Relaxed structures from a DFT study of As on Ge's site next to P on Ge's site in Ge (Fd-3m)

They can include metastable forms and reference structures, such as a clean host or a free molecule. Learned potentials proposed many of the starting structures, and made any amorphous part.

A periodic cell (AsGe214P), relaxed in HSE06:
216
Lattice="-16.9712 0.0001 0 -0.0001 16.9732 0 0 0 -16.9735" pbc="T T T"
Ge -16.263 0.705 -16.265
Ge -10.611 0.699 -16.27
Ge -4.955 0.706 -16.271
Ge -13.43 3.527 -16.265
Ge -7.771 3.54 -16.27
Ge -2.12 3.533 -16.266
Ge -16.251 6.343 -16.253
Ge -10.598 6.359 -16.265
Ge -4.933 6.377 -16.264
Ge -13.413 9.181 -16.253
Ge -7.776 9.193 -16.265
Ge -2.034 9.196 -16.269
Ge -16.266 11.935 -16.269
Ge -10.604 12.022 -16.266
Ge -4.924 11.995 -16.28
Ge -13.447 14.834 -16.264
Ge -2.094 14.826 -16.28
Ge -7.777 14.857 -16.271
Ge -12.017 2.114 -14.85
Ge -6.359 2.123 -14.852
Ge -0.706 2.118 -14.852
Ge -9.185 4.946 -14.85
Ge -3.531 4.95 -14.851
Ge -6.358 7.78 -14.852
Ge -9.189 10.608 -14.852
Ge -3.497 10.592 -14.867
Ge -12.02 13.432 -14.85
Ge -6.344 13.437 -14.874
Ge -0.691 13.398 -14.867
Ge -3.535 16.246 -14.874
Ge -14.85 16.26 -14.852
Ge -9.194 16.261 -14.852
Ge -14.839 4.933 -14.842
Ge -12.004 7.769 -14.842
Ge -0.676 7.763 -14.835
Ge -14.833 10.577 -14.836
Ge -2.125 0.695 -13.451
Ge -7.767 12.026 -13.451
Ge -13.435 0.702 -13.437
Ge -7.78 0.709 -13.444
Ge -16.263 3.527 -13.431
Ge -10.604 3.533 -13.437
Ge -4.948 3.537 -13.437
Ge -13.43 6.36 -13.432
Ge -7.773 6.364 -13.437
Ge -2.118 6.365 -13.438
Ge -16.251 9.181 -13.415
Ge -10.598 9.193 -13.432
Ge -4.933 9.191 -13.449
Ge -13.436 12.02 -13.438
Ge -2.119 12.02 -13.435
Ge -16.262 14.835 -13.449
Ge -4.946 14.848 -13.442
Ge -10.608 14.85 -13.437
Ge -14.848 2.114 -12.019
Ge -9.191 2.12 -12.023
Ge -3.534 2.117 -12.029
Ge -12.017 4.946 -12.019
Ge -6.361 4.949 -12.022
Ge -0.703 4.954 -12.026
Ge -14.84 7.769 -12.006
Ge -9.185 7.778 -12.019
Ge -3.531 7.778 -12.022
Ge -12.025 10.604 -12.026
Ge -6.353 10.61 -12.035
Ge -0.704 10.605 -12.02
Ge -14.849 13.432 -12.022
Ge -9.188 13.435 -12.029
Ge -3.534 13.436 -12.023
Ge -12.02 16.263 -12.022
Ge -6.365 16.267 -12.033
Ge -0.709 16.255 -12.035
Ge -16.268 0.7 -10.612
Ge -10.607 0.707 -10.608
Ge -4.953 0.708 -10.615
Ge -13.435 3.533 -10.605
Ge -7.778 3.536 -10.608
Ge -2.123 3.546 -10.619
Ge -16.263 6.359 -10.6
Ge -10.604 6.365 -10.605
Ge -4.948 6.365 -10.609
Ge -13.43 9.193 -10.6
Ge -7.771 9.198 -10.612
Ge -2.12 9.194 -10.605
Ge -16.264 12.022 -10.605
Ge -10.617 12.024 -10.619
Ge -4.95 12.023 -10.61
Ge -13.436 14.85 -10.609
Ge -7.779 14.855 -10.615
Ge -2.122 14.851 -10.61
Ge -12.021 2.12 -9.192
Ge -6.364 2.122 -9.195
Ge -0.707 2.138 -9.211
Ge -14.848 4.947 -9.186
Ge -9.191 4.95 -9.192
Ge -3.534 4.957 -9.19
Ge -12.017 7.778 -9.186
Ge -6.359 7.78 -9.196
Ge -0.706 7.78 -9.191
Ge -14.85 10.608 -9.191
Ge -9.209 10.608 -9.211
Ge -3.537 10.609 -9.193
Ge -12.028 13.435 -9.19
Ge -6.367 13.441 -9.2
Ge -0.707 13.438 -9.193
Ge -14.85 16.261 -9.196
Ge -9.193 16.266 -9.195
Ge -3.539 16.269 -9.2
Ge -13.442 0.709 -7.781
Ge -7.778 0.707 -7.779
Ge -2.129 0.736 -7.809
Ge -16.268 3.54 -7.772
Ge -10.607 3.536 -7.779
Ge -4.953 3.543 -7.78
Ge -13.435 6.364 -7.774
Ge -7.78 6.372 -7.781
Ge -2.125 6.379 -7.768
Ge -16.263 9.193 -7.777
Ge -10.611 9.198 -7.772
Ge -4.956 9.199 -7.779
Ge -13.449 12.026 -7.768
Ge -7.808 12.03 -7.809
Ge -2.131 12.032 -7.779
Ge -16.269 14.857 -7.779
Ge -10.613 14.854 -7.78
Ge -4.949 14.851 -7.782
Ge -14.85 2.123 -6.36
Ge -9.193 2.122 -6.365
Ge -3.539 2.128 -6.368
Ge -12.02 4.949 -6.362
Ge -6.365 4.96 -6.366
Ge -0.709 4.963 -6.354
Ge -14.85 7.78 -6.359
Ge -9.194 7.78 -6.36
Ge -12.034 10.61 -6.354
Ge -6.406 10.614 -6.407
Ge -0.71 10.611 -6.373
Ge -9.199 13.441 -6.368
Ge -3.541 13.442 -6.357
Ge -12.031 16.267 -6.366
Ge -6.364 16.266 -6.365
Ge -0.713 16.308 -6.407
Ge -3.535 7.802 -6.345
Ge -14.872 13.437 -6.345
Ge -16.269 0.706 -4.956
Ge -10.613 0.708 -4.953
Ge -4.949 0.71 -4.95
Ge -7.779 3.542 -4.953
Ge -2.121 3.537 -4.95
Ge -7.777 9.199 -4.956
Ge -10.608 12.023 -4.95
Ge -4.992 12.009 -4.993
Ge -7.781 14.851 -4.95
Ge -2.108 14.894 -4.993
Ge -13.435 3.537 -4.949
Ge -16.262 6.377 -4.933
Ge -10.608 6.365 -4.949
Ge -4.946 6.37 -4.947
Ge -13.447 9.191 -4.933
Ge -2.094 9.207 -4.925
Ge -16.278 11.995 -4.925
Ge -13.441 14.848 -4.947
Ge -3.564 10.63 -3.565
Ge -0.728 13.466 -3.565
Ge -12.028 2.117 -3.534
Ge -6.367 2.128 -3.54
Ge -0.707 2.12 -3.537
Ge -14.848 4.95 -3.531
Ge -9.188 4.957 -3.534
Ge -3.534 4.951 -3.535
Ge -12.02 7.778 -3.531
Ge -6.344 7.802 -3.536
Ge -0.691 7.795 -3.497
Ge -14.865 10.592 -3.497
Ge -9.191 10.609 -3.537
Ge -12.022 13.436 -3.535
Ge -6.356 13.442 -3.541
Ge -14.872 16.246 -3.536
Ge -9.199 16.269 -3.54
Ge -3.541 16.258 -3.541
P -2.783 12.684 -2.783
Ge -13.449 0.695 -2.125
Ge -7.807 0.736 -2.129
Ge -2.13 0.707 -2.131
Ge -16.264 3.533 -2.121
Ge -10.617 3.546 -2.123
Ge -4.95 3.537 -2.122
Ge -13.436 6.365 -2.119
Ge -7.767 6.379 -2.125
Ge -2.119 6.363 -2.119
Ge -10.604 9.194 -2.121
Ge -4.924 9.207 -2.094
Ge -13.433 12.02 -2.119
Ge -7.778 12.032 -2.131
Ge -16.278 14.826 -2.094
Ge -10.608 14.851 -2.122
Ge -4.992 14.894 -2.108
Ge -16.266 9.196 -2.034
As -0.807 10.708 -0.807
Ge -14.85 2.118 -0.707
Ge -9.209 2.138 -0.707
Ge -3.536 2.12 -0.708
Ge -0.704 4.947 -0.704
Ge -12.024 4.954 -0.703
Ge -6.353 4.963 -0.709
Ge -14.833 7.763 -0.676
Ge -9.189 7.78 -0.707
Ge -3.497 7.795 -0.691
Ge -12.018 10.605 -0.704
Ge -6.372 10.611 -0.71
Ge -14.865 13.398 -0.691
Ge -9.191 13.438 -0.708
Ge -3.564 13.466 -0.729
Ge -12.033 16.255 -0.709
Ge -6.406 16.308 -0.713
Ge -0.71 16.274 -0.71

A periodic cell (AsGe214P, charge +1, net moment 1 μB), relaxed in HSE06:
216
Lattice="-16.9712 0.0001 0 -0.0001 16.9732 0 0 0 -16.9735" pbc="T T T"
Ge -16.262 0.711 -16.264
Ge -10.608 0.701 -16.269
Ge -4.949 0.705 -16.271
Ge -13.428 3.527 -16.265
Ge -7.772 3.537 -16.269
Ge -2.122 3.533 -16.265
Ge -16.253 6.338 -16.255
Ge -10.598 6.358 -16.264
Ge -4.941 6.376 -16.265
Ge -13.409 9.183 -16.255
Ge -7.782 9.191 -16.263
Ge -10.605 12.023 -16.265
Ge -4.93 12.009 -16.298
Ge -13.446 14.843 -16.265
Ge -2.108 14.831 -16.298
Ge -7.777 14.85 -16.271
Ge -2.092 9.149 -16.222
Ge -16.219 11.994 -16.22
Ge -6.361 2.12 -14.853
Ge -0.708 2.12 -14.851
Ge -3.533 4.952 -14.853
Ge -6.363 7.78 -14.853
Ge -9.192 10.608 -14.851
Ge -3.516 10.614 -14.859
Ge -12.023 13.434 -14.853
Ge -6.344 13.438 -14.872
Ge -0.713 13.418 -14.859
Ge -3.537 16.245 -14.872
Ge -14.851 16.265 -14.853
Ge -9.191 16.263 -14.853
Ge -12.017 2.114 -14.85
Ge -14.839 4.933 -14.84
Ge -9.185 4.946 -14.849
Ge -0.671 7.747 -14.819
Ge -12.004 7.768 -14.84
Ge -14.817 10.571 -14.819
Ge -2.122 0.694 -13.451
Ge -7.766 12.022 -13.451
Ge -13.434 0.703 -13.436
Ge -7.779 0.708 -13.441
Ge -16.263 3.526 -13.43
Ge -10.604 3.533 -13.437
Ge -4.949 3.537 -13.44
Ge -13.43 6.359 -13.431
Ge -7.774 6.363 -13.435
Ge -2.121 6.352 -13.424
Ge -16.253 9.183 -13.411
Ge -10.598 9.192 -13.43
Ge -4.941 9.193 -13.448
Ge -13.423 12.022 -13.424
Ge -2.12 12.021 -13.427
Ge -16.263 14.843 -13.448
Ge -4.948 14.849 -13.442
Ge -10.608 14.85 -13.441
Ge -14.847 2.114 -12.018
Ge -9.192 2.12 -12.023
Ge -3.534 2.118 -12.032
Ge -12.017 4.946 -12.018
Ge -6.361 4.95 -12.022
Ge -0.702 4.942 -12.014
Ge -14.839 7.768 -12.005
Ge -9.185 7.777 -12.018
Ge -3.533 7.78 -12.024
Ge -12.013 10.603 -12.014
Ge -6.357 10.609 -12.031
Ge -0.705 10.606 -12.015
Ge -14.851 13.434 -12.025
Ge -9.19 13.435 -12.032
Ge -3.538 13.439 -12.021
Ge -12.021 16.262 -12.022
Ge -6.366 16.267 -12.03
Ge -0.708 16.259 -12.031
Ge -16.266 0.701 -10.609
Ge -10.609 0.708 -10.61
Ge -4.953 0.712 -10.617
Ge -13.435 3.534 -10.606
Ge -7.779 3.538 -10.61
Ge -2.123 3.533 -10.606
Ge -16.263 6.358 -10.599
Ge -10.604 6.365 -10.606
Ge -4.949 6.368 -10.609
Ge -13.429 9.193 -10.599
Ge -7.772 9.196 -10.609
Ge -2.122 9.192 -10.606
Ge -16.263 12.023 -10.606
Ge -10.605 12.024 -10.606
Ge -4.952 12.023 -10.61
Ge -13.439 14.85 -10.61
Ge -7.783 14.854 -10.617
Ge -2.122 14.853 -10.611
Ge -12.021 2.121 -9.193
Ge -6.365 2.125 -9.197
Ge -0.707 2.122 -9.195
Ge -14.847 4.946 -9.186
Ge -9.192 4.951 -9.193
Ge -3.534 4.96 -9.191
Ge -12.017 7.777 -9.187
Ge -6.361 7.781 -9.192
Ge -0.708 7.778 -9.192
Ge -14.849 10.609 -9.193
Ge -9.193 10.608 -9.195
Ge -3.538 10.609 -9.197
Ge -12.031 13.435 -9.191
Ge -6.372 13.439 -9.204
Ge -0.708 13.44 -9.197
Ge -14.851 16.263 -9.192
Ge -9.196 16.267 -9.197
Ge -3.538 16.274 -9.204
Ge -13.44 0.708 -7.781
Ge -7.784 0.713 -7.785
Ge -2.128 0.714 -7.786
Ge -16.266 3.537 -7.773
Ge -10.609 3.538 -7.78
Ge -4.953 3.545 -7.784
Ge -13.434 6.364 -7.775
Ge -7.779 6.369 -7.78
Ge -2.122 6.378 -7.766
Ge -16.262 9.191 -7.783
Ge -10.608 9.196 -7.773
Ge -4.949 9.198 -7.778
Ge -13.449 12.023 -7.767
Ge -7.785 12.029 -7.786
Ge -2.126 12.027 -7.787
Ge -16.269 14.851 -7.778
Ge -10.616 14.854 -7.784
Ge -4.963 14.865 -7.799
Ge -14.851 2.12 -6.362
Ge -9.196 2.125 -6.366
Ge -3.538 2.132 -6.373
Ge -12.021 4.95 -6.361
Ge -6.366 4.957 -6.366
Ge -0.708 4.958 -6.358
Ge -14.851 7.781 -6.364
Ge -9.191 7.781 -6.362
Ge -12.029 10.61 -6.358
Ge -6.376 10.609 -6.376
Ge -0.709 10.61 -6.378
Ge -9.203 13.44 -6.373
Ge -3.549 13.45 -6.393
Ge -12.028 16.267 -6.366
Ge -6.371 16.273 -6.372
Ge -0.708 16.277 -6.376
Ge -3.537 7.8 -6.344
Ge -14.871 13.438 -6.344
Ge -10.616 0.712 -4.953
Ge -4.963 0.727 -4.964
Ge -7.783 3.545 -4.953
Ge -2.122 3.538 -4.952
Ge -10.609 12.024 -4.952
Ge -4.982 12.062 -4.982
Ge -7.798 14.865 -4.964
Ge -2.161 14.883 -4.982
Ge -16.269 0.706 -4.95
Ge -13.439 3.537 -4.949
Ge -16.263 6.376 -4.942
Ge -10.608 6.368 -4.949
Ge -4.948 6.369 -4.948
Ge -13.446 9.193 -4.942
Ge -7.777 9.199 -4.949
Ge -2.108 9.226 -4.93
Ge -16.297 12.009 -4.93
Ge -13.44 14.85 -4.949
Ge -3.559 10.677 -3.559
Ge -0.776 13.46 -3.559
Ge -12.031 2.118 -3.534
Ge -6.372 2.132 -3.538
Ge -0.708 2.125 -3.539
Ge -3.538 4.949 -3.538
Ge -14.851 4.952 -3.533
Ge -9.19 4.96 -3.534
Ge -12.023 7.781 -3.533
Ge -6.344 7.8 -3.537
Ge -0.713 7.787 -3.517
Ge -14.857 10.614 -3.517
Ge -9.196 10.609 -3.538
Ge -12.02 13.439 -3.538
Ge -6.392 13.45 -3.549
Ge -14.871 16.245 -3.537
Ge -9.203 16.274 -3.539
Ge -3.549 16.294 -3.549
P -2.243 12.144 -2.243
Ge -4.982 14.883 -2.161
Ge -13.449 0.694 -2.122
Ge -7.785 0.714 -2.128
Ge -2.125 0.715 -2.126
Ge -16.263 3.534 -2.122
Ge -10.605 3.533 -2.123
Ge -4.952 3.538 -2.122
Ge -13.423 6.352 -2.121
Ge -7.766 6.378 -2.121
Ge -2.12 6.355 -2.12
Ge -16.219 9.148 -2.093
Ge -10.605 9.193 -2.122
Ge -4.93 9.226 -2.108
Ge -13.426 12.021 -2.12
Ge -7.786 12.027 -2.126
Ge -16.297 14.831 -2.108
Ge -10.609 14.853 -2.123
Ge -3.559 13.46 -0.776
Ge -14.849 2.12 -0.708
Ge -9.193 2.122 -0.707
Ge -3.538 2.124 -0.708
Ge -12.013 4.942 -0.702
Ge -0.705 4.943 -0.705
Ge -6.357 4.958 -0.708
Ge -14.817 7.747 -0.67
Ge -9.192 7.779 -0.707
Ge -3.516 7.787 -0.713
Ge -12.015 10.606 -0.705
Ge -6.377 10.61 -0.709
As -0.684 10.586 -0.685
Ge -14.857 13.418 -0.713
Ge -9.196 13.439 -0.708
Ge -12.029 16.259 -0.709
Ge -6.376 16.277 -0.708
Ge -0.709 16.279 -0.709

A periodic cell (AsGe214P, charge +2), relaxed in HSE06:
216
Lattice="-16.9712 0.0001 0 -0.0001 16.9732 0 0 0 -16.9735" pbc="T T T"
Ge -16.272 0.727 -16.26
Ge -10.605 0.707 -16.263
Ge -4.942 0.676 -16.274
Ge -13.431 3.547 -16.261
Ge -7.781 3.534 -16.266
Ge -2.101 3.528 -16.26
Ge -16.253 6.37 -16.261
Ge -10.606 6.367 -16.264
Ge -4.951 6.367 -16.265
Ge -13.434 9.195 -16.264
Ge -7.781 9.193 -16.265
Ge -2.122 9.195 -16.263
Ge -16.266 12.02 -16.266
Ge -10.608 12.021 -16.265
Ge -4.957 12.015 -16.259
Ge -7.786 14.844 -16.259
Ge -13.433 14.85 -16.265
Ge -2.153 14.86 -16.274
Ge -12.022 2.119 -14.852
Ge -6.351 2.128 -14.865
Ge -3.546 4.943 -14.858
Ge -12.02 7.781 -14.85
Ge -0.71 7.779 -14.852
Ge -9.194 10.607 -14.851
Ge -0.7 13.45 -14.865
Ge -14.857 16.256 -14.858
Ge -0.705 2.123 -14.83
Ge -14.848 4.952 -14.846
Ge -9.193 4.951 -14.85
Ge -6.367 7.78 -14.849
Ge -14.849 10.608 -14.85
Ge -3.536 10.607 -14.849
Ge -12.02 13.435 -14.849
Ge -6.368 13.434 -14.848
Ge -9.194 16.265 -14.849
Ge -3.539 16.263 -14.834
Ge -13.442 0.708 -13.443
Ge -7.769 0.705 -13.446
Ge -2.123 0.706 -13.427
Ge -16.258 3.542 -13.428
Ge -10.607 3.536 -13.437
Ge -4.951 3.534 -13.434
Ge -13.433 6.368 -13.434
Ge -7.78 6.366 -13.436
Ge -2.12 6.358 -13.443
Ge -16.264 9.194 -13.437
Ge -10.607 9.194 -13.436
Ge -4.951 9.193 -13.435
Ge -13.435 12.021 -13.436
Ge -7.781 12.02 -13.435
Ge -2.124 12.032 -13.446
Ge -4.957 14.844 -13.43
Ge -16.266 14.851 -13.434
Ge -10.608 14.851 -13.435
Ge -14.847 2.121 -12.021
Ge -9.189 2.121 -12.027
Ge -3.539 2.122 -12.02
Ge -12.019 4.951 -12.022
Ge -6.366 4.951 -12.023
Ge -0.708 4.953 -12.021
Ge -14.849 7.782 -12.022
Ge -9.193 7.78 -12.022
Ge -3.536 7.776 -12.026
Ge -12.021 10.608 -12.022
Ge -6.366 10.607 -12.022
Ge -0.708 10.612 -12.027
Ge -14.849 13.435 -12.023
Ge -9.194 13.436 -12.022
Ge -3.536 13.434 -12.021
Ge -12.025 16.266 -12.026
Ge -6.367 16.265 -12.021
Ge -0.707 16.263 -12.02
Ge -16.262 0.705 -10.612
Ge -10.608 0.706 -10.607
Ge -4.953 0.707 -10.61
Ge -13.433 3.535 -10.61
Ge -7.778 3.536 -10.608
Ge -2.123 3.538 -10.612
Ge -16.265 6.367 -10.61
Ge -10.606 6.366 -10.609
Ge -4.952 6.367 -10.61
Ge -13.435 9.194 -10.609
Ge -7.78 9.194 -10.609
Ge -2.123 9.192 -10.607
Ge -16.264 12.023 -10.608
Ge -10.607 12.021 -10.609
Ge -4.951 12.021 -10.608
Ge -13.434 14.85 -10.61
Ge -2.122 14.848 -10.61
Ge -7.781 14.851 -10.608
Ge -12.027 2.123 -9.188
Ge -6.364 2.119 -9.194
Ge -0.707 2.122 -9.205
Ge -14.844 4.956 -9.2
Ge -9.193 4.951 -9.196
Ge -3.536 4.951 -9.198
Ge -12.019 7.781 -9.196
Ge -6.366 7.781 -9.195
Ge -0.706 7.774 -9.188
Ge -14.849 10.608 -9.196
Ge -9.193 10.608 -9.195
Ge -3.536 10.611 -9.191
Ge -12.02 13.436 -9.195
Ge -6.367 13.435 -9.195
Ge -0.71 13.437 -9.194
Ge -14.85 16.266 -9.198
Ge -9.19 16.266 -9.19
Ge -3.542 16.26 -9.202
Ge -13.444 0.698 -7.771
Ge -7.772 0.708 -7.773
Ge -2.123 0.706 -7.8
Ge -16.264 3.536 -7.796
Ge -10.606 3.535 -7.782
Ge -4.955 3.547 -7.784
Ge -13.433 6.367 -7.782
Ge -7.782 6.368 -7.783
Ge -2.13 6.356 -7.771
Ge -16.265 9.195 -7.782
Ge -10.606 9.194 -7.781
Ge -4.952 9.195 -7.781
Ge -13.433 12.02 -7.783
Ge -7.78 12.021 -7.78
Ge -2.12 12.029 -7.773
Ge -16.254 14.846 -7.784
Ge -10.606 14.85 -7.781
Ge -4.951 14.85 -7.782
Ge -9.194 2.121 -6.367
Ge -3.546 2.101 -6.386
Ge -14.853 2.15 -6.362
Ge -0.679 4.947 -6.362
Ge -12.015 4.956 -6.371
Ge -6.37 4.952 -6.367
Ge -14.844 7.786 -6.371
Ge -9.193 7.782 -6.366
Ge -3.536 7.783 -6.365
Ge -12.019 10.608 -6.366
Ge -6.366 10.608 -6.366
Ge -0.708 10.607 -6.367
Ge -14.848 13.431 -6.367
Ge -9.193 13.435 -6.366
Ge -3.546 13.443 -6.358
Ge -12.017 16.266 -6.365
Ge -6.358 16.256 -6.358
Ge -0.728 16.255 -6.385
Ge -16.242 0.656 -4.972
Ge -10.604 0.705 -4.953
Ge -13.419 3.536 -4.951
Ge -7.788 3.542 -4.957
Ge -2.173 3.558 -4.972
Ge -16.264 6.382 -4.951
Ge -10.606 6.367 -4.95
Ge -4.955 6.37 -4.961
Ge -13.433 9.195 -4.95
Ge -7.778 9.193 -4.951
Ge -2.123 9.197 -4.953
Ge -16.258 12.013 -4.957
Ge -10.607 12.023 -4.951
Ge -13.431 14.846 -4.961
Ge -4.956 0.727 -4.942
Ge -4.951 12.02 -4.949
Ge -2.102 14.845 -4.942
Ge -7.781 14.851 -4.949
Ge -14.853 4.947 -3.565
Ge -12.01 2.122 -3.536
Ge -6.386 2.123 -3.538
As -0.735 2.093 -3.508
Ge -9.194 4.953 -3.535
Ge -3.546 4.971 -3.516
Ge -12.027 7.774 -3.537
Ge -6.364 7.779 -3.533
Ge -0.707 7.791 -3.536
Ge -14.847 10.607 -3.535
Ge -9.189 10.612 -3.535
Ge -3.539 10.605 -3.537
Ge -12.022 13.437 -3.533
Ge -0.705 13.415 -3.538
Ge -6.351 13.45 -3.543
Ge -14.829 16.255 -3.516
Ge -9.196 16.263 -3.537
Ge -3.523 16.279 -3.534
Ge -13.415 0.706 -2.12
Ge -7.789 0.706 -2.12
P -2.124 0.705 -2.119
Ge -10.604 3.538 -2.12
Ge -4.956 3.528 -2.142
Ge -16.242 3.558 -2.07
Ge -13.444 6.356 -2.113
Ge -7.772 6.358 -2.123
Ge -2.123 6.386 -2.12
Ge -16.262 9.197 -2.12
Ge -10.608 9.193 -2.12
Ge -4.953 9.195 -2.121
Ge -13.443 12.029 -2.123
Ge -7.769 12.032 -2.119
Ge -2.123 12.012 -2.12
Ge -16.273 14.845 -2.142
Ge -10.606 14.848 -2.121
Ge -4.942 14.86 -2.09
Ge -14.829 2.101 -0.697
Ge -9.196 2.122 -0.704
Ge -3.523 2.119 -0.72
Ge -6.358 4.943 -0.697
Ge -12.017 4.951 -0.707
Ge -0.728 4.971 -0.697
Ge -14.85 7.783 -0.707
Ge -9.19 7.776 -0.707
Ge -3.542 7.788 -0.701
Ge -12.025 10.612 -0.707
Ge -6.367 10.607 -0.707
Ge -0.707 10.605 -0.704
Ge -14.857 13.443 -0.697
Ge -9.194 13.434 -0.707
Ge -3.538 13.419 -0.704
Ge -12.013 16.26 -0.701
Ge -6.382 16.263 -0.704
Ge -0.71 16.279 -0.72
